Formula  Space group  Case  Method  Remark  Density of states N(E) averaged over approximately EF ± 0.4 eV [states/eV per atom]
RhNi3Ge4  Pm  -  vdW-DF2  -  0.343
HfTiV8Si6  C2  neutral V vacancy, 32-atom cell  r²SCAN  -  0.731
copper germanium sulphide (Cu2GeS3)  Imm2  Si dopant on a Cu site, x_Si = 25%  HSE06  -  0.220
YRuIn3  Pm-3m  neutral Y-site vacancy, calculated in a cell of 30 atoms  HSE06  -  0.385
Mg3Rh3In  R-3m  Co dopant on a Rh site, x_Co = 16.7%  HSE12s  doubtful: the run may have ended in a false, metastable or unconverged electronic or spin state  0.277
Y2BiO2  I4/mmm  -  BEEF-vdW  -  0.130
TaNb5As3P3  Imm2  neutral P-on-As antisite (site 3 of 3), 48-atom cell  HSE06  -  0.158
SrY4Se5  R-3m  Lu dopant on an Y site (site 2 of 2), x_Lu = 25%  HSE06  -  0.346